Computed values

HfSiO4 (I41/amd), B on Si's site next to Y on Hf's site, charge -1, spin 1/2, about Cs symmetry, nucleus: Hf with 8 O at 2.06 to 2.45 Å, 2.2 Å from the atom with the most spin by HSE06 → net spin on the atom (in its Voronoi cell) -0.007 electrons, net s spin on the atom (in its PAW sphere) -0.001 electrons, net d spin on the atom (in its PAW sphere) -0.006 electrons
uncovered (111) face of iridium, Cl atom (bonded to Ir of the surface; one of 4 alike) of intact adsorbed SnCl4, 0.98 nm⁻² coverage by RPBE ΔSCF on r2SCAN+rVV10 geometries (remark: not checked against measurements; partly dissociated, with a bond stretched by over 18%; at best metastable, as a reacted form is lower) → core-level Cl 2p3/2 binding-energy shift (relative to Cl bonded to Sn in gaseous SnCl4, after adding the adsorbate-free surface's work function) -3.22 eV
Mg single atom on free-standing 1L 1T-PtSe2 with one V_Pt, at the transition state for crossing the sheet by r2SCAN+rVV10 (remark: the spin state depends on the k-mesh) → Hirshfeld moment of Mg 0.07 μB, net spin moment 0.0 μB
reaction Rh(C2H4)2(Cp)* → Rh(C2H4)2* + (Cp)* on Rh(111) precovered with 3.8 NH per nm², A = 1.57 nm² by optB88-vdW//rev-vdW-DF2 (remark: the same calculation in rev-vdW-DF2 missed its lab check on clean surfaces' barriers; any barrier to entering the layer is left out; only an estimate, as no saddle converged) → energy of the transition state relative to the gas-phase reactant -0.01 eV
Si-terminated HfSi(210) (lattice constants b < c < a) with adsorbed SiFCH3 by RPBE//rev-vdW-DF2 (remark: the same calculation in rev-vdW-DF2 missed its lab check) → formation energy (against CH4(g), SiH4(g), HF(g) and H2(g)) -0.83 eV
aqueous cleavage of the Al-N bond of Al(OH)2(H2O)-NHAl(OH)2(H2O) (a cluster model of AlN) by NH2OH (by its O), extra explicit waters: 3, etchant: 1 M, path: new group binds to the metal first by ωB97M-V/SMD//B3LYP-D4 (remark: this method missed its lab check; includes the metal's uptake of water; the metal may hold too few waters; forms with a further bridge, which can be much lower, were left out) → electronic energy of the first transition state relative to the separated reactants (Al-O forms) -66.8 kJ/mol, electronic energy of the product complex relative to the separated reactants -144.9 kJ/mol
titanium disilicide (Cmcm), Zr impurity, chemical potentials bounded by the elemental phases or spontaneous vacancy formation, competing compounds not considered by PBEsol on r2SCAN geometries (remark: the same calculation in r2SCAN missed its lab check; this route is in doubt) → equilibrium activation energy of diffusion by Ti vacancies, from its most stable site (Ti-rich) 8.60 eV, equilibrium activation energy of diffusion by Ti vacancies, from its most stable site (Si-rich) 6.59 eV
β-Si3N4(0001) surface with 6.0 NH2 groups and 6.0 NH groups per nm², etch step (*N)2(*NH)SiCl + H2O(g) → (*N)2(*NH)Si(OH) + HCl(g) (H2O replacing Cl), in-plane cell area of 1.50 nm² by HSE06-D3(BJ)//r2SCAN+rVV10 (remark: not checked against measurements; a better way to the gas may need less) → desorption energy of the gaseous product 0.29 eV
ordered Hf0.5Zr0.5O2 (P21), substitutional Re impurity at the Zr site (ReZr), ordered compound, μi set to the pure elements by rev-vdW-DF2 with HSE06 band edges (remark: not checked against measurements) → formation energy with Fermi level in mid gap 7.45 eV, most stable charge with Fermi level in mid gap 1 e
an extra Ca atom in hydrogenated amorphous silicon, with 10% H, charge +2, Fermi level at mid-gap, mean over cells' lowest sites by r2SCAN+rVV10 on r2SCAN geometries (remark: not checked against measurements; a learned potential made the glass; the glass settled further in some cells) → solution energy (against bulk Ca) -1.52 eV, solution energy (against a free Ca atom) -3.75 eV
alpha-alumina, Cl–Ca complex (ClO–CaAl), charge +1, spin 1/2, about C1 symmetry, nucleus: Ca with 7 O at 2.09 to 2.86 Å and 1 Cl at 2.51 Å, part of the defect, 4.0 Å from the atom with the most spin by PBEsol on HSE06 geometries (remark: the isotropic part lacks core polarization) → isotropic ⁴³Ca hyperfine coupling a -7.42 MHz, axial ⁴³Ca hyperfine coupling b (A∥ = a + 2b) -4.40 MHz
borosilicate glass (BSG) with 4 B atoms per 15 Si atoms (Si30B8O72 cell), reaction Si-O + H2 → Si-H + H-O of one molecule with one Si-O bond, for one representative 1.63 Å Si–O bond, attacked Si coordinated by 4 O, leaving O by 2 Si, Si–O–Si angle 124° by rev-vdW-DF2 on r2SCAN+rVV10 geometries (remark: barely checked against measurements; the glass is a bond-switching model; probably about 0.2 eV too low, to judge by coupled cluster on molecules) → transition-state energy (relative to the free gas and the empty glass) 2.59 eV, activation barrier (from the molecule's lowest state beside the bond) 2.71 eV
gas-phase abstraction Al(CH3CH(CH3)O)(CH3)2 + Cl → Al(CH3CH(CH2)O)(CH3)2 + HCl by collision-limit rate theory on PBE0-D3(BJ)//ωB97X-D3(BJ) (remark: no saddle was found, and the real rate may be far lower; the pair may be trapped as a complex) → log10 of an upper bound on the rate constant in cm³ molecule⁻¹ s⁻¹ (100 °C, high-pressure limit) -9.4, log10 of an upper bound on the rate constant in cm³ molecule⁻¹ s⁻¹ (200 °C, high-pressure limit) -9.3, log10 of an upper bound on the rate constant in cm³ molecule⁻¹ s⁻¹ (300 °C, high-pressure limit) -9.3, log10 of an upper bound on the rate constant in cm³ molecule⁻¹ s⁻¹ (400 °C, high-pressure limit) -9.2
cyclo[CH2CH2CH2CH2CH2]* + * → cyclo[CH2CH2CH2CH2CH]* + H* on Mo/Si-terminated MoSi2(110) of the tetragonal polymorph by optB88-vdW//rev-vdW-DF2 (remark: the same calculation in rev-vdW-DF2 missed its lab check) → activation barrier from the adsorbed reactant 1.05 eV, energy of the transition state relative to the gas-phase reactant 0.35 eV
single H2 molecule in an interstitial position in amorphous 1:2 In-Ga oxide by HISS (remark: a learned potential made the glass; not checked against measurements) → standard deviation over sites beside voids of the lowest single-hop barrier (charge 0, H2 moves to another place) 0.50 eV
one H atom on suspended monolayer hexagonal BN with a tetravacancy of one B and its three bonded neighbours, at the top of the permeation barrier by HSE06-D3(BJ) on r2SCAN+rVV10 geometries (remark: bonds of the sheet break open) → net spin moment 1 μB, calculated gap between the filled and empty levels at Γ (in a periodic sheet of 68 atoms) 1.47 eV